r²SCAN+rVV10 gives the point defect Ti_{i} in Ge4SeS3 in P-1 (ordered phase of the alloy) (remark: this charge state isn't settled) a net atomic charge of Ti from Bader analysis, defect charge state +4 of 1.70 e, a net atomic charge of Ti from Bader analysis, defect charge state +3 of 1.58 e, a net atomic charge of Ti from Bader analysis, defect charge state +1 of 1.55 e, a net atomic charge of Ti from Bader analysis, defect charge state -1 of 1.49 e and a net atomic charge of Ti from Bader analysis, defect charge state -2 of 1.36 e.
r²SCAN predicts that the point defect Ti_{i} in magnesium aluminate spinel in Fd-3m has a net atomic charge of Ti from Bader analysis, defect charge state +4 of 2.32 e, a net atomic charge of Ti from Bader analysis, defect charge state +3 of 1.97 e, a net atomic charge of Ti from Bader analysis, defect charge state +2 of 1.49 e, a net atomic charge of Ti from Bader analysis, defect charge state +1 of 0.90 e and a net atomic charge of Ti from Bader analysis, defect charge state 0 of 0.38 e.